DFT results

| crystal | symmetry | system | functional | remark | result |
|---|---|---|---|---|---|
| BaZnGa | P6_3/mmc | V_Zn^{0}, supercell of 24 atoms | DFT-PBEsol | - | density of states within about 0.4 eV of the Fermi energy 0.850 states/eV per atom |
| Al8Ge | I4/mmm | - | DFT (r2SCAN) | doubtful | density of states within about 0.4 eV of the Fermi energy 0.416 states/eV per atom |
| Sc2TiN3 | I4/mmm | B_N (next to 5 Sc and 1 Ti), site fraction 1/15 | DFT (LDA) | - | density of states within about 0.4 eV of the Fermi energy 0.191 states/eV per atom |
| PtPd6Cu | Fm-3m | - | DFT (LDA) | - | density of states within about 0.4 eV of the Fermi energy 1.390 states/eV per atom |
| TiTa2Si4Ge2 | P1 | - | v2-sregTM | - | density of states within about 0.4 eV of the Fermi energy 0.276 states/eV per atom |
| InGaNAs | Pmm2 | V_N^{0}, supercell of 32 atoms | DFT (r2SCAN) | - | density of states within about 0.4 eV of the Fermi energy 0.179 states/eV per atom |
| HfNi6Sn | P4/mmm | Cd_Sn, site fraction 1/4 | r²SCAN+SOC | doubtful: the average over energy may be far from the value at the Fermi level itself, and can even change the other way | density of states within about 0.4 eV of the Fermi energy 0.701 states/eV per atom |
| Cd2OTe | I-42d | V_O^{0}, supercell of 32 atoms | r²SCAN+D3(BJ) | - | density of states within about 0.4 eV of the Fermi energy 0.040 states/eV per atom |
| Ca2Ag8BiSb | P-4m2 | - | OFR2 | - | density of states within about 0.4 eV of the Fermi energy 0.340 states/eV per atom; alloy formation enthalpy from the F-43m parent compounds CaAg4Bi and CaAg4Sb -1.085 meV/atom |
| ZrPt5As | P4/mmm | Sn substituting for As, 1 in 4 | hybrid DFT (HSE06) | - | density of states within about 0.4 eV of the Fermi energy 0.294 states/eV per atom |
| V4GaC2 | Cmcm | - | r²SCAN+SOC | - | density of states within about 0.4 eV of the Fermi energy 0.598 states/eV per atom |
| TiCoPdGa | I-4m2 | Zn_Ga, site fraction 1/8 | DFT-PBEsol | - | density of states within about 0.4 eV of the Fermi energy 0.513 states/eV per atom |
| LaAg4Sn | F-43m | Pb_Sn, dopant: Pb, 25% | BEEF-vdW | - | density of states within about 0.4 eV of the Fermi energy 0.528 states/eV per atom |
| MoAl5 | P6_322 | - | DFT (LDA) | - | density of states within about 0.4 eV of the Fermi energy 0.198 states/eV per atom |
| Mo2Rh5Co | Amm2 | O_i^{0}, supercell of 32 atoms | DFT (r2SCAN) | - | density of states within about 0.4 eV of the Fermi energy 0.678 states/eV per atom; spin polarization ratio near the Fermi energy 1.58 %; total spin moment per cell 7.32 Bohr magnetons; maximum local spin moment 1.759 Bohr magnetons |
| Rh2ZnPdBi8 | I4/mmm | - | r²SCAN-L | doubtful | density of states within about 0.4 eV of the Fermi energy 0.384 states/eV per atom |